Ni3Ga2Se2 (R-3m) by r²SCAN => reflectance at 589 nm 44.93 %, refractive index at 589 nm 3.093, extinction coefficient at 589 nm 2.390, refractive index at 193 nm 1.629, extinction coefficient at 193 nm 2.455
MoCuAl$_{2}$ (P4/mmm), +2.4% biaxial (100) strain at constant perpendicular cell length by PBEsol => reflectance at 589 nm 47.68 %, refractive index at 589 nm 3.310, extinction coefficient at 589 nm 2.594, refractive index at 193 nm 1.979, extinction coefficient at 193 nm 2.585
Co5Pt4 (I4/mmm) by PBEsol => reflectance at 589 nm 71.68 %, refractive index at 589 nm 2.549, refractive index at 193 nm 1.313, extinction coefficient at 193 nm 1.599
Hf$_{2}$Ni$_{4}$ZnGa (P$\bar{3}$m1) by r²SCAN => reflectance at 589 nm 47.31 %, refractive index at 589 nm 2.612, extinction coefficient at 589 nm 2.605, refractive index at 193 nm 1.418, extinction coefficient at 193 nm 2.248
In2AlGaTe4 (Cm) by PBEsol => reflectance at 589 nm 50.48 %, refractive index at 589 nm 4.822, extinction coefficient at 589 nm 2.248, refractive index at 193 nm 1.002, extinction coefficient at 193 nm 2.308
W6CoMn2Ni3 (P4mm) by r²SCAN (remark: doubtful) => reflectance at 589 nm 61.22 %, refractive index at 589 nm 3.652, extinction coefficient at 589 nm 4.003, refractive index at 193 nm 1.128, extinction coefficient at 193 nm 3.082
V5Cr3 (P4/mmm), +2% uniaxial strain along [110] by mBEEF => reflectance at 589 nm 59.24 %, refractive index at 589 nm 3.802, extinction coefficient at 589 nm 3.775, refractive index at 193 nm 0.584, extinction coefficient at 193 nm 2.414
Y$_{2}$Ga$_{4}$ScAlN$_{8}$ (Amm2) by HSE06+BSE => reflectance at 589 nm 19.59 %, refractive index at 589 nm 2.588
Al$_{2}$Zr$_{2}$TeSe (P4mm), (110)-plane biaxial strain: +2% by OFR2 => reflectance at 589 nm 57.48 %, extinction coefficient at 589 nm 3.423, refractive index at 193 nm 1.197, extinction coefficient at 193 nm 2.442
CdTiO3 (Pnma) by G0W0+BSE => reflectance at 589 nm 19.44 %, refractive index at 589 nm 2.578
Au$_{3}$InSb$_{2}$ (Cmcm), under uniaxial strain of +2% in the [100] direction, other dimensions fixed by PBEsol => reflectance at 589 nm 77.14 %, refractive index at 589 nm 1.788, extinction coefficient at 589 nm 4.850, refractive index at 193 nm 0.934, extinction coefficient at 193 nm 1.802
Bi2Ir2O7 (Fd-3m) by AM05 => reflectance at 589 nm 16.36 %, refractive index at 589 nm 2.292, extinction coefficient at 589 nm 0.353, refractive index at 193 nm 1.727, extinction coefficient at 193 nm 1.625